Calculated properties

Compound & Symmetry & Theory & Result \\
\hline
C$_{22}$H$_{17}$P & P2$_{1}$ & r2SCAN + spin-orbit coupling & valence-band spin splitting 0.00 meV; conduction-band spin splitting 0.00 meV \\
C$_{10}$H$_{8}$Br$_{2}$N$_{2}$Pb & C2/c & r2SCAN + spin-orbit coupling & valence-band spin splitting 0.00 meV; linear-in-k valence-band spin-splitting parameter 0.00 eV Å; conduction-band spin splitting 0.00 meV; CB spin-splitting coefficient α 0.00 eV Å \\
BaAlPaO$_{5}$ & C2/c & r2SCAN + spin-orbit coupling & valence-band spin splitting 0.00 meV; linear-in-k valence-band spin-splitting parameter 0.00 eV Å; conduction-band spin splitting 0.00 meV; CB spin-splitting coefficient α 0.00 eV Å \\
C$_{2}$H$_{4}$Ba$_{2}$F$_{2}$O$_{6}$S$_{2}$ & P2$_{1}$/c & r2SCAN + spin-orbit coupling & valence-band spin splitting 0.00 meV; linear-in-k valence-band spin-splitting parameter 0.00 eV Å; conduction-band spin splitting 0.00 meV; CB spin-splitting coefficient α 0.00 eV Å \\
C$_{16}$H$_{19}$IO$_{3}$S & P-1 & r2SCAN + spin-orbit coupling & valence-band spin splitting 0.00 meV; linear-in-k valence-band spin-splitting parameter 0.00 eV Å; conduction-band spin splitting 0.00 meV; CB spin-splitting coefficient α 0.00 eV Å \\
Rb$_{2}$K$_{5}$O$_{2}$Br$_{3}$ & I4/mmm & r2SCAN + spin-orbit coupling & valence-band spin splitting 0.00 meV; linear-in-k valence-band spin-splitting parameter 0.00 eV Å; conduction-band spin splitting 0.00 meV; CB spin-splitting coefficient α 0.00 eV Å \\
SrRhCuH$_{6}$ & P312 & r2SCAN + spin-orbit coupling & valence-band spin splitting 37 meV; conduction-band spin splitting 33 meV \\
Ba$_{2}$SrV$_{2}$O$_{8}$ & R3m & r2SCAN + spin-orbit coupling & valence-band spin splitting 0.00 meV; conduction-band spin splitting 0.00 meV \\